cubic BAs (F-43m), Bi on B's site, in its lowest form at each charge
functional: r2SCAN meta-GGA
remark: not checked against measurements
ΔV_rel (q = +2, EF = EV): 29.6 Å3
relaxation volume of the defect with charge +2, electron chemical potential at the CBM: 27.4 Å3
dΔE_f/dε for (001) in-plane biaxial strain (positive in tension), q = +2, εF = 0 at the VBM: -400 meV/%
strain coefficient of the formation energy for uniaxial stress along [110], tension positive, charge state q = +2, EF = VBM: -197 meV/%

(Ca, W) co-doped monoclinic ZrO2 (P21/c) with 6.25% Ca and 6.25% W on the cation sites, fully relaxed Zr28Ca2W2O64 supercell, one special quasi-random structure
functional: DFT (PBEsol)
remark: not checked against measurements
energy difference from the polar Pca2_1 phase, E − E(Pca2_1): -41.9 meV per formula unit

individual Y adatom on the bare Ta-terminated (0001) face of θ-phase TaN
functional: rev-vdW-DF2
shortest interatomic distance to Ta at the equilibrium adsorption site (lowest in energy): 3.00 Å
Δz from the clean surface's topmost atom, at the most stable binding site: 2.42 Å
Bader charge at the lowest-energy site: 1.03 e
absolute Hirshfeld spin moment of the adatom at its most stable site: 0.00 Bohr magnetons

amorphous gallium zinc oxide with an atomic Ga:Zn ratio of 1:2, O atom (neighbours Ga at 1.83 Å (which has 4 O), Zn at 1.90 Å (3 O), Zn at 2.01 Å (4 O); 2.82 Å from the defect) at an O vacancy (charge 0; the missing O was bonded to 1 Ga and 3 Zn; nearest metals Zn at 1.5 Å, Ga at 1.7 Å, Zn at 2.0 Å, Zn at 3.1 Å and Zn at 3.2 Å), 1 eV broadening, energies calibrated against the measured ZnO peak
functional: r2SCAN with half a core hole
remark: not checked against measurements; a learned potential made the glass
absolute height of the 1st of 5 peaks in the oxygen K-edge absorption spectrum: 1.02 Mb
O K-edge XAS intensity at the top of peak 2 of 5 (as a cross section): 0.88 Mb
O K-edge NEXAFS cross section at the 3rd of 5 maxima: 0.79 Mb
σ_abs at the 4th of 5 O K-edge maxima: 0.57 Mb
σ_abs at the 5th of 5 O K-edge maxima: 0.56 Mb

Ir(100) + 6.8 Br/nm² (adsorbed on the bare surface), reaction HBr(g) → Br(surface) + 1/2 H2(g), 1.18 nm² supercell
functional: rev-vdW-DF2//r2SCAN+rVV10
remark: r2SCAN+rVV10 missed its lab check
avg. reaction energy, zero to current coverage: -1.51 eV

amorphous AlN, reaction Al-N + CH3OH → Al-OCH3 + H-N of one molecule with one Al-N bond, at one 1.9 Å bond picked for a low transition state, with the attacked Al bonded to 4 N, and the leaving N to 5 Al at angles of 85°, 96°, 104° and 133° to the bond
functional: PBE0-D3(BJ) on r2SCAN+rVV10 geometries
remark: barely checked against measurements; a learned potential made the glass; other bonds change too; probably about 0.2 eV too low, to judge by coupled cluster on molecules; the search is unsure in glasses with a metal; includes the molecule's move from another atom, where it may react more easily; next to no barrier is left with zero-point energy; the attacked bond doesn't fully break
ETS − E(lowest state of the molecule beside the bond): 0.02 eV

H⁺ release from aqueous [Y(SO4)(H2O)7]⁺ to form dissolved [Y(SO4)(OH)(H2O)6], ligand, in any protonation state: sulfate
functional: ωB97M-V/SMD//B3LYP-D4 with 12 explicit outer waters plus a DLPNO-CCSD(T) correction found without them
remark: the same calculation in ωB97M-V/SMD missed its lab check; the method's mean absolute error on like measurements is 1.9 log units
dissociation constant (pKa, 25 °C): 6.3

the gas-phase insertion CoCl2 + SiCl2 → Co(SiCl3)Cl
functional: ωB97M-V//ωB97X-D3(BJ)
remark: this method missed its lab check on transition metals' reaction enthalpies; a ground state's spin is unsure
enthalpy of reaction at 298 K: -86.9 kJ/mol
ΔG of reaction at 100 °C and 1 bar: -29.5 kJ/mol
ΔG of reaction at 200 °C and 1 bar: -13.4 kJ/mol
ΔG of reaction at 300 °C and 1 bar: 2.6 kJ/mol
ΔG of reaction at 400 °C and 1 bar: 18.5 kJ/mol

α-cristobalite SiO2(101) with 4.9 single silanols per nm², band of the antisymmetric N-C stretch of CH3 bonded to N (2 modes per cell) at the reacting site after the step Hf-O-H* + Hf(NMe2)4 → Hf-O-Hf(NMe2)3* + HNMe2 (earlier: HfCl4 binds at O-H and loses Cl as HCl, then H2O replaces the grafted group's Cl with OH, releasing HCl (three times)), 1.6 nm² cell
functional: r2SCAN+rVV10
remark: the product may have lower forms
average interatomic distance in the bonds that stretch: 1.449 Å
Cartesian harmonic force constant k coupling the two atoms along their bond: 20.4 eV/Å²

splitting of CH3CH* into CH3* + CH* on the mixed aluminum/ruthenium-terminated RuAl(110) surface
functional: harmonic transition-state theory on optB88-vdW//rev-vdW-DF2
remark: the same calculation in rev-vdW-DF2 missed its lab check on barriers
log10 of the rate constant of the forward reaction in s⁻¹ at 200 °C: 3.6
log10 of the rate constant of the forward reaction in s⁻¹ at 300 °C: 5.4
log10 of the rate constant of the forward reaction in s⁻¹ at 400 °C: 6.7
log10 of the reverse rate constant in s⁻¹ at 300 °C, per site at unit coverages: 2.0

(Na, F) co-substituted perovskite CaTiO3 (1 Na on Ca sites and 1 F on O sites per 8 formula units), lowest-energy configuration found, zero stress, space group Pm, pseudocubic axes a ≤ b ≤ c, single-domain response at 0 K and constant strain
functional: DFT-LDA
remark: the same calculation in r2SCAN+rVV10 missed its lab check; the perovskite cell's tilts and polarity may come from its cation order; functionals disagree over twofold along one direction; the cell is polar, so this may be a frozen ferroelectric's response; r2SCAN+rVV10 overestimates undoped CaTiO3's permittivity
average static permittivity ⟨εs⟩: 117
zero-frequency relative permittivity along a: 136
εb(0): 134
static relative permittivity along the c axis: 82.2

Si(100)-(2×1), with one H on each dimer atom, then modified (H replaced by I: 1.7 per nm²), recoil ejection of SiI from the surface, kick along the outward normal to the group SiI as a whole, which has 3 Si-Si bonds to the surface and whose Si lies 2.28 Å below the highest atom, 1.18 nm² cell at 0 K
functional: r2SCAN meta-GGA
remark: Bader's method divides the host's own bonds unreliably
net Bader charge of the kicked silicon atom prior to recoil: 0.34 e
pre-recoil average Bader net charge of the silicon atoms bonded to it: 0.25 e

HfSiO4 (I41/amd), Ti replacing Hf, charge +1, spin 1/2, about C1 symmetry, nucleus: O with 1 Si at 1.61 Å and 2 Hf at 2.11 to 2.26 Å, 2.62 Å from the atom with the most spin
functional: r2SCAN on HSE06 geometries
¹⁷O nuclear quadrupole coupling e²Qq/h: -2.19 MHz
net spin within the atom's Voronoi cell: 0.046 electrons

GaN(0001) with 3 F per 4 outermost Ga atoms, ligand transfer F* + SiHCl(CH3)2 → Cl* + SiHF(CH3)2, which hands Cl to a top Ga atom (originally bonded to 3 N and 3 F), 1.40 nm² supercell
functional: RPBE//r2SCAN+rVV10
remark: not checked against measurements; other bonds change too; the polar slab has an unscreened field
reaction energy from the strongest-bound state located to the separated products: 0.50 eV

AbbA/AcB-stacked PtSSe over GaS (S, Pt and Se planes from the bottom up), stacking listed bottom to top, anions in uppercase, layers strained to a common in-plane lattice constant
functional: HSE06-D3(BJ) on r2SCAN+rVV10 geometries
remark: not checked against measurements; sensitive to the layer spacing, which this method didn't relax
relative stacking energy (AbbA BaC set to zero): 113.55 meV per unit cell

chromium-doped wurtzite GaN (4.17% of cation sites), σ = 0, Ga46Cr2N48 SQS (one configuration), homogeneous P reversal, wurtzite → h-BN-like → inverted wurtzite
functional: r2SCAN+rVV10
remark: not checked against measurements
transition-state energy for polarization switching, relative to the initial polar state: 446.2 meV per formula unit
end-point energy difference of the switching path (final minus initial) at fixed dopant arrangement: 0.0 meV per formula unit